Calculated properties

LaBiO2Br2 (P21/m) by r2SCAN+D4 -> theoretical E_gap 4.0 eV
Tl2MgHfS4 (C2/c) by r2SCAN+rVV10 -> hole effective mass in the heaviest direction 0.85 m0, VB1–VB2 splitting at the VBM 1.01 eV, minimum energy separation to the next conduction band for states near the CBM 0.00 eV, smallest energy separation to the next band among states near the valence band maximum 0.90 eV
LaY (P-6m2, hexagonal) by r²SCAN -> net magnetization 0.00 T, Fermi-level spin polarization magnitude 0.0 %
RbKTeSe2 (P2_1/c, monoclinic) by r²SCAN -> V/N 34 A^3/atom
CuBe3 (P6_3/mmc, hexagonal) by isotropic Eliashberg theory in PBEsol -> isotropic Eliashberg Tc 1.1 K
Li7Cu4Si4 (P-43m, cubic) by r2SCAN, for the best-conducting or the mean polarisation -> lowest plasmon energy ħω_p (highest-conductivity or averaged polarization) 2.69 eV
Er2Th3Mg3 (Im-3m, cubic) by r²SCAN -> ρ 7.78 g/cm^3, electronic density of states at the Fermi level N(EF) 1.032 per eV per atom
Li2MgH4 (Fd-3m, cubic) by r²SCAN -> theoretical Eg (direct) 4.54 eV
Ac4MgAlSi6 (P63/mmc) by r²SCAN -> reflectance at a wavelength of 58.4 nm from time-dependent density functional theory 2.9 %, reflectance at a wavelength of 30.4 nm from time-dependent density functional theory 0.35 %, TDDFT absorption depth at 58.4 nm 16.4 nm, TDDFT absorption depth at 30.4 nm 130.7 nm, ratio of the absorption depth at 30.4 nm to that at 58.4 nm 8.0
NiIr3Be2 (Cmcm, orthorhombic) by r²SCAN -> max. atomic moment 0.70 Bohr magnetons, net magnetization 0.00 T, Fermi-level spin polarization magnitude 0.0 %, energy by which FM order is favored over the best competing order -11 meV per magnetic atom
BaSrSbO4 (P1, triclinic) by r2SCAN+rVV10 -> ρ 5.90 g/cm^3, decomposition energy (negative if stable) 118 meV per atom, cohesive energy Ec 5.09 eV/atom
BaSi6 (Cmcm, orthorhombic) by r2SCAN+rVV10 -> transport spin polarisation Pt (negative for minority spin) 0.0 %, rms electron velocity at the Fermi level 6.68 10⁵ m/s, minimum plasma frequency over all directions 2.41 eV, product of bulk resistivity and electron mean free path 19.5 10⁻¹⁶ Ω m², resistivity–mean free path product along the most favorable axis 9.5 10⁻¹⁶ Ω m², ρ × λ (worst-case axis) 46.4 10⁻¹⁶ Ω m²